First-principles data

Crystal; Symmetry; Theory; Result
tetragonal SrMg₂Zn₄; No. 139; r2SCAN; "CIELAB lightness 89; CIELAB red-green coordinate a* -2; b* value 0.00; chroma (C*ab) 2"
hexagonal LaMn₂Ir₃; No. 191; r2SCAN; "electric field gradient Vzz at La 3.56 ×10²¹ V/m²; asymmetry parameter η of the La EFG tensor 0.00; unsigned quadrupole coupling constant (QCC) of La 17.7 MHz; highest NQR transition frequency for La 3.80 MHz; electric field gradient Vzz at Mn -5.04 ×10²¹ V/m²; asymmetry parameter η of the Mn EFG tensor 0.00"
monoclinic FeNbS₅; No. 11; r2SCAN+rVV10; formation energy -0.72 eV atom⁻¹
ErNiAl4; Cmcm; r2SCAN; "Er-5d N(EF) per eV per Er atom 0.50; Ni-3d N(EF) per eV per Ni atom 0.26; Al-3p N(EF) per eV per Al atom 0.21"